Relaxed structures from a DFT study of atomic N adsorbed on Si(111), with one F on each top Si atom

They can include metastable forms and reference structures, such as a clean host or a free molecule. Learned potentials proposed many of the starting structures, and made any amorphous part.

A slab (F9H9NSi54, net moment 1 μB), relaxed in r2SCAN+rVV10 with the first 27 atoms held:
73
Lattice="11.531 0 0 -5.7655 9.9862 0 0 0 27" pbc="T T F"
H 1.922 1.11 5
H 5.766 1.11 5
H 9.609 1.11 5
H 0 4.438 5
H 3.844 4.438 5
H 7.687 4.438 5
H -1.922 7.767 5
H 1.922 7.767 5
H 5.766 7.767 5
Si 1.922 1.11 6.495
Si 5.766 1.11 6.495
Si 9.609 1.11 6.495
Si 0 4.438 6.495
Si 3.844 4.438 6.495
Si 7.687 4.438 6.495
Si -1.922 7.767 6.495
Si 1.922 7.767 6.495
Si 5.766 7.767 6.495
Si 0 0 7.28
Si 3.844 0 7.28
Si 7.687 0 7.28
Si -1.922 3.329 7.28
Si 1.922 3.329 7.28
Si 5.766 3.329 7.28
Si -3.844 6.657 7.28
Si 0 6.657 7.28
Si 3.844 6.657 7.28
Si 1.917 3.304 9.602
Si 5.759 3.335 9.639
Si 9.594 3.32 9.627
Si -3.843 6.674 9.631
Si -0.034 6.679 9.608
Si 3.859 6.663 9.625
Si -5.748 9.981 9.628
Si 1.924 9.978 9.637
Si 3.886 0.031 9.67
Si 1.897 5.544 10.267
Si -0.013 2.215 10.406
Si 7.676 2.212 10.422
Si -1.933 5.538 10.405
Si 5.773 5.555 10.424
Si -3.805 8.898 10.419
Si 3.857 8.877 10.413
Si 3.839 2.268 10.493
Si 0.033 8.858 10.489
Si 1.733 5.089 12.496
Si -0.058 2.133 12.759
Si 7.652 2.195 12.777
Si -1.993 5.547 12.757
Si 5.842 5.654 12.773
Si 3.97 8.881 12.756
Si -3.676 8.978 12.77
Si 3.823 2.462 12.874
Si 0.193 8.725 12.868
Si 5.736 1.07 13.544
Si 9.564 1.071 13.531
Si 1.955 1.211 13.549
Si -0.171 4.32 13.49
Si 7.657 4.415 13.535
Si -1.825 7.749 13.548
Si 5.946 7.874 13.516
N 2.646 6.002 13.66
Si 3.934 4.807 13.788
Si 2.266 7.697 13.782
F 5.753 1.082 15.148
F 9.577 1.083 15.133
F 1.893 1.157 15.15
F 0.015 4.436 15.076
F 7.679 4.418 15.137
F -1.895 7.722 15.149
F 5.882 7.842 15.119
F 4.175 4.522 15.332
F 2.193 8.091 15.32
